Calculations on V_O near the amorphous-Al2O3/ZnO(11-20) interface (5.5 Å into the ZnO from interface 1, total charge +2, reaction: H in the O vacancy + H on a nearby anion → the vacancy + H2) with HSE06 (remark: one path at one site in one model; the reactants have a lower arrangement; not checked against measurements) yield a forward reaction barrier of 1.24 eV and an energy difference between final and initial states, E_f − Ei of 0.84 eV.
With r2SCAN on r2SCAN+rVV10 geometries, we obtain for intact adsorbed SiMe4 on bare monoclinic HfO2(001) (coverage 0.95 per nm²) (remark: the surface is metastable, as it has a lower form) an E_vac(with adsorbate) − E_vac(without adsorbate) of -0.63 eV.
Calculations on a bilayer of GaSe-type GaInSe2 (Se-Ga-In-Se from the bottom) on SnSe2 with its upper layer shifted 1/6 of the cell's long diagonal from AbC CaaC stacking (sites lettered from the bottom, anions in capitals, strained to a common lattice, AbC AbbA is at 1/3) with r2SCAN+rVV10 (remark: not checked against measurements) yield an energy relative to AbC AbbA stacking of 52.51 meV per unit cell, a vdW gap d_vdW (atomic plane to atomic plane) of 3.606 Å and an electrostatic potential difference (vacuum above minus vacuum below) of -229.2 mV.
With HISS, we obtain for C_O with added F near the a-HfO2/a-In2O3 interface (6.4 Å into the a-In2O3 from interface 1) (remark: one site in one model; shallow levels aren't counted; includes a wider rearrangement of the stack; its depth differs with its charge) a charge state stable throughout the band gap of amorphous In2O3 of 5 e.
With r²SCAN, we obtain for an In atom (bonded to 6 O; 3.97 Å from the defect) at an O vacancy holding one H (charge -1; as H on metal; the missing O was bonded to 3 In; nearest metals In at 1.7 Å, In at 1.9 Å, In at 2.2 Å, In at 3.3 Å and In at 3.7 Å) in In2O3 in the amorphous state (remark: such values missed their lab check, which had only other elements; a learned potential made the glass; the structure isn't a minimum in HSE06; it may ionize in a larger cell; metals trap two of the electrons, and in HSE06 such forms are almost never as stable as charge +1) a ¹¹⁵In C_Q of 186 MHz and an EFG asymmetry parameter η of 0.77.
With r²SCAN, we obtain for t-phase Hf0.5Zr0.5O2 (P42/nmc) with 3.12% Ba (cation-site basis) and 1.56% compensating O vacancies (O-site basis) (on a (111) polar-phase template at -3% epitaxial strain, in its own energetically favored orientation, one Zr16Hf15BaO63 quasirandom configuration) (remark: the same calculation in r2SCAN+rVV10 missed its lab check; the tetragonal cell is distorted, and is tetragonal only on average) a relative energy (polar Pca2_1 film = 0) of -30.2 meV per formula unit.
With r2SCAN-D4//ωB97X-D3(BJ), we obtain for the gas-phase abstraction by H from Sc(N(CH3)2)3, giving Sc(CH3NCH2)(N(CH3)2)2 + H2 (remark: the same calculation in ωB97M-V missed its lab check on transition metals' reaction enthalpies) a ΔH of reaction at 298 K of -105.5 kJ mol⁻¹.
Calculations on aqueous [Y(C3H2O4)(OH)(H2O)4] (pentagonal bipyramidal, singlet, ligand bound by 2 carboxyl O; ligand, in any protonation state: malonate) with B3LYP-D4/C-PCM with 12 explicit outer waters yield a ⟨r(Y–O_carboxyl)⟩ of 2.318 Å, a d_avg(Y–OH) of 2.260 Å, an average Y–Ow bond distance of 2.397 Å, a total number of HBs donated to the outer solvating waters of 8 and a number of HOH···solute hydrogen bonds from the outer waters of 6.
With RPBE on rescaled r2SCAN geometries, we obtain for F bound to the C vacancy in NbC (space group Fm-3m, No. 225) (remark: not checked against measurements) a log₁₀ cv for 50% F trapping at 100 °C (cv in vacancies per host atom) of -50.2, a log₁₀ cv for 50% F trapping at 400 °C (cv in vacancies per host atom) of -27.5 and a log₁₀ cv for 50% F trapping at 800 °C (cv in vacancies per host atom) of -16.9.
With transition-state theory on rev-vdW-DF2 with r2SCAN+rVV10's prefactor, we obtain for a single Fe adatom on TiN(111), with a full layer of O in the places of the next N (remark: the same calculation in r2SCAN+rVV10 missed its lab check on barriers; an idealized termination) a single-path hopping rate in the most favorable direction at 25 °C of 7.9 s⁻¹, a single-path hopping rate in the most favorable direction at 100 °C of 1900 s⁻¹, a single-path hopping rate in the most favorable direction at 250 °C of 940000 s⁻¹ and a single-path hopping rate in the most favorable direction at 400 °C of 3e+07 s⁻¹.
With ωB97M-V/SMD//B3LYP-D4, we obtain for the intermediate in the aqueous oxidation of the Si-Si bond of Si(OH)3-SiH2BH3⁻ (a cluster model of boron-doped silicon) by HO2⁻ (3 further explicit waters, etchant at 1 mol/L, multistep oxidation; at this point: adduct) (remark: continuum solvation is poor at so high a charge) a Wiberg bond index of the Si–Si bond to the leaving group of 0.85, an IAO atomic charge at the Si centre of 1.49 e and an IAO partial charge of the leaving silicon atom of 0.20 e.
With rev-vdW-DF2, we obtain for a C2H5C5H4 overlayer on Al–Ru-terminated RuAl(110) (periodic surface cell of 1.01 square nanometres) an eΦ at an adsorbate coverage of 1.0 per nm² of 3.98 eV, an average Bader charge per adsorbate at a coverage of 1.0 nm⁻² of -0.74 e, an eΦ at an adsorbate coverage of 2.0 per nm² of 3.57 eV, an average Bader charge per adsorbate at a coverage of 2.0 nm⁻² of -0.74 e, an eΦ at an adsorbate coverage of 3.0 per nm² of 3.48 eV and an average Bader charge per adsorbate at a coverage of 3.0 nm⁻² of -1.03 e.
Calculations on the reaction NH3(g) + CH3* → NH2* + CH4(g) (exchange with a surface group; the molecule's H atom bonds to the surface group's C atom, and the rest of the molecule stays on the surface) at a surface Ga atom on otherwise adsorbate-free GaN(10-10) surface (H bonded to a neighbouring N, A = 1.32 nm² per cell) with RPBE//r2SCAN+rVV10 (remark: not checked against measurements; a higher saddle may lie on the way; the barrier may be largely the molecule's release from another site; the saddle covers only a later part of the step; the saddle covers only part of the step) yield an activation energy of the reverse reaction starting from the adsorbed products of 0.73 eV.
Calculations on the breaking of the germanium-germanium bond in GeH2(GeH3)-GeH3 (a molecular model of germanium) by the HF2⁻ ion in water (direct path (no adduct), 1 extra explicit water, 1 M etchant) with r2SCAN-D4/SMD//B3LYP-D4 (remark: this method missed its lab check; a lower path may exist; with so few waters the barrier may be far off; ωB97M-V's barriers for Ge and SiGe are far above those from measured etch rates) yield a Gibbs free energy of activation ΔG‡ at 25 °C for the greatest climb from the reactants or any previously reached minimum of 143.8 kJ mol⁻¹ and a log10 of the Eyring rate constant per bond (s⁻¹) at 25 °C and 1 M etchant of -12.4.
With r²SCAN, we obtain for migration of the rhodium interstitial in ZrN (space group Fm-3m, No. 225) (remark: not checked against measurements) a migration energy for three-dimensional diffusion of 0.53 eV, a solution energy at the highest saddle point, relative to bulk Rh of 8.25 eV, a ΔE (true interstitial − most stable form, on a host atom's site) of 0.29 eV and an Em for the direct interstitial mechanism, solute never residing on a host site of 0.24 eV.
Calculations on a Si dangling bond (backed by two Si and one O) with added O near the interface of Al2O3 on Si(001) (at a depth of 0.6 Å in Si, measured from interface 2 between its lower (001) face and Al2O3) with HSE06 (remark: one site in one model; shallow levels aren't counted; a lower structure may be missing; the passivant also bonds to other atoms) yield a Fermi-level-independent charge state within the band gap of Si of -1 e.
Calculations on the platinum interstitial in monoclinic As2Se3 (space group P21/c, No. 14) with r2SCAN+rVV10 with HSE06 band edges (remark: a lower state may be missing; such peaks were too low in GaN) yield an Eem (radiative e⁻ capture, initial charge +2) of 0.78 eV.
With rev-vdW-DF2, we obtain for an ordered monolayer of the phosphonic acid C6H6F9O3P (R-PO(OH)2 → RPO3H* + H*, R = 1H,1H,2H,2H-perfluorohexyl, H* on a surface anion) on clean (-111) surface of monoclinic ZrO2 (remark: this kind of calculation missed its lab check; at one density or more, protons moved, so the layer isn't quite the equation's product) a more stable of the coverages 2.25 and 3.38 by energy per molecule of 2.25 molecules/nm².
Calculations on the F-43m SiGe host with vanadium incorporated at 1.56% of the germanium lattice positions (3.7×10²⁰ cm⁻³) (ordered alloy supercell, periodic charge-neutral doping, pristine r2SCAN lattice constants, SOC not included) with LAK on r2SCAN geometries (remark: not checked against measurements) yield an εv − εF of 0.142 eV and a depth of the Fermi level below the CBM of 1.299 eV.
With HSE06, we obtain for O_i near the Al2O3/GaN(0001) interface (0.2 Å into the amorphous Al2O3 from interface 2, the N face, (000-1), of GaN against Al2O3, bonded to 3 Al at charge 0, bonded to 4 Al at charge -2) (remark: one site in one model; the defect moves or rebonds away from this site; its depth differs with its charge; this method missed its lab check; includes rebonding) a ΔQ (0/-2) of 10.0 amu^½ Å.
Calculations on inward F diffusion at the C54 TiSi2(131) surface with Si/Ti termination (axes a < b < c, the most weakly bound atom of an adsorbed layer of 9.5 F atoms/nm² (7 per cell), with the others left on the surface, from its most stable site on the surface to that up to 2.15 Å deep) with RPBE + harmonic transition-state theory on rescaled rev-vdW-DF2 geometries and vibrations (remark: not checked against measurements; metastable, as a structure with a displaced host atom lies lower; rough, as the saddle is mainly a motion of other atoms; the saddle leads to a state with another adatom moved) yield a log₁₀(k/s⁻¹) at 200 °C of -23.0, a log₁₀(k/s⁻¹) at 300 °C of -16.8 and a log₁₀(k/s⁻¹) at 400 °C of -12.5.
Calculations on the etch step *TiF + HF(g) → *TiF-F + H (on 1 O) (HF splitting its H-F bond; once the site has reacted with 1 HF) on (110)-oriented rutile TiO2 with a bare surface (in-plane supercell area: 1.15 nm2) with r2SCAN+rVV10 (remark: sensitive to the slab's thickness) yield a Bader charge of the reacting Ti at the TS of 2.39 e, a Bader charge of the reacting O at the TS of -1.11 e, a Bader charge of the reacting F at the TS of -0.77 e and a Bader charge of the reacting H at the TS of 0.73 e.
Calculations on a short-circuited metal-insulator-metal stack (metal: Pd(001), insulator: wurtzite Al0.67Sc0.33N(0001)) (8 ML (cation planes), zigzag-chain ordered alloy, fcc Pd strained in-plane to the film, ideal abrupt interfaces, single domain, interface that P points into) with r2SCAN+rVV10 (remark: not checked against measurements; the electrode is strained by up to 6.7%; an electrode reconstructed) yield a vertical distance between the outermost film cations and the electrode's surface plane of 2.10 Å, a vertical buckling in the electrode's terminating layer at the interface of 0.67 Å, an areal charge density σ of the nearer electrode half from Bader analysis of -4.86 e/nm², a mean QTAIM charge of the outermost N atoms in the film of -2.15 e and a maximum protrusion of film nitrogen beyond the film's outermost cations of -0.45 Å.
With HSE06, we obtain for a C dangling bond (backed by three Si, a C adatom over a second-layer C) near the interface of SiO2 on the polar faces of 4H-SiC (0.5 Å into the amorphous SiO2 from interface 1, the Si face, (0001), of 4H-SiC against SiO2, total charge +1, reaction: among the atoms of C-H + H on an anion, a step that breaks C-H and C-H and forms C-C, Si-C and H-H) (remark: one path at one site in one model; a more direct path may be much lower; more than one step, with one saddle converged; this method missed its lab check) a forward reaction barrier of 3.04 eV.